Compound, Space group, Case, Method, Remark, Result
R8 Si, R-3, "(10-10) surface, 8.9 Å film, hydrogen-capped", GGA-PBE, -, electron affinity χ 3.9 eV
HfTaMoSi6 (hafnium tantalum molybdenum silicide), No. 3, -, GGA-PBE, -, mean density of states in a window of roughly ±0.4 eV centred on E_F 0.273 states/eV per atom
Al-Cu compound Al2Cu, No. 164, "neutral C interstitial (C_{i}), 27-atom cell, Al-rich", GGA-PBEsol, doubtful, E_f 1.6 eV
Y-Fe compound YFe3, No. 166, -, GGA-PBE, -, volume 15 Å³/atom
Co-Pt-Ti-Al compound Co2PtTiAl4, No. 38, -, WC, -, mean density of states in a window of roughly ±0.4 eV centred on E_F 0.674 states/eV per atom
NiO, Fm-3m, "(001) surface, 10.2 Å film", GGA-PBE, not the ground state; doubtful: it includes the strain energy of another functional's geometry, E_surf 0.2 J m-2
As2SSe2, No. 8, -, MACE-MPA-0+D3(BJ) (machine-learned potential), without LO-TO splitting, maximum zone-center phonon frequency (no LO-TO splitting) 312 cm⁻¹
Ti4O5 (titanium oxide), No. 87, -, GGA-PBE, -, volume 10 Å³/atom
Pt-Ag-Ir-Au compound PtAgIrAu3, No. 99, -, LDA, -, calculated band gap 0.0 eV
InGaAlAs3 (indium gallium aluminum arsenide), No. 44, "(0 1 0) slab, 6.2 Å film", WC, -, VBM depth below vacuum 5.0 eV
Co-Pd-Ni compound CoPdNi, No. 156, "(11-20) slab, 5.3 Å film", MACE-MPA-0 (machine-learned potential), -, E_surf 1.8 J m-2
La-Ga compound LaGa2, No. 74, -, r²SCAN, -, lattice constant a 4.348 Å; b-axis length 7.274 Å; cell parameter along the c axis 8.696 Å; ρ_calc 6.723 g/cm3; ⟨d_NN⟩ 2.816 Å; closest atom–atom distance 2.598 Å